Simulation summary

NbO4Tc (space group Pbcn) by r2SCAN meta-GGA => magnetic moment 0.00 μB per atom
BrMgSbSr (space group R-3m) by r²SCAN+rVV10 => magnetic moment 0.00 μB per atom
Al2GdO6Sc (space group Pmc21) by r2SCAN meta-GGA => magnetic moment 0.00 μB per atom
Cd4HgSe4Te2Zn (space group Cm) by r²SCAN+rVV10 => magnetic moment 0.00 μB per atom
LiZn2Ta2F15 (space group P2/c) by r2SCAN meta-GGA => magnetic moment 0.00 μB per atom
ordered Mg0.5Cd0.5GeN2 (space group Pc) by r²SCAN+rVV10 => magnetic moment 0.00 μB per atom
C12Ti6V7 (space group R-3) by r2SCAN meta-GGA => magnetic moment 0.00 μB per atom
LuCu3O6 (space group C2/m) by r2SCAN meta-GGA => magnetic moment 0.00 μB per atom
OsW3Zr2 (space group R-3m) by r2SCAN meta-GGA => magnetic moment 0.00 μB per atom
Cu3KS2 (space group C2/m) by r2SCAN meta-GGA => magnetic moment 0.00 μB per atom
N3Pa2Zr (space group P-3m1) by r2SCAN meta-GGA => magnetic moment 0.00 μB per atom
LaNbO6Ti (space group Pna21) by r²SCANh => magnetic moment 0.00 μB per atom